Calculated properties

Crystal & Space group & Case & Theory & Result \\
\hline
TaIr$_3$Al$_2$ & P4/mmm & - & DFT (r2SCAN) & DOS within ~0.2 eV of E$_F$ 0.249 states/eV per atom; direction-averaged ω$_p$ 6.163 eV; basal-plane Drude plasma energy ħω_p 6.168 eV; Drude plasma energy ħω_p along the c axis 6.153 eV; (ρλ)_avg over directions 12.00 10⁻¹⁶ Ω m²; ρ$_{0λ}$ within the basal plane 11.30 10⁻¹⁶ Ω m² \\
Y$_2$Sc$_2$CSb$_2$ & I4/mmm & - & OFR2 & DOS within ~0.2 eV of E$_F$ 0.934 states/eV per atom \\
YPd2AlGa2 & P-3m1 & on the lattice of YPd2ZnGa2 & r²SCAN-L & DOS within ~0.2 eV of E$_F$ 0.467 states/eV per atom \\
SnGe$_3$C$_2$ & P3m1 & - & hybrid DFT (HSE06) & DOS within ~0.2 eV of E$_F$ 0.101 states/eV per atom \\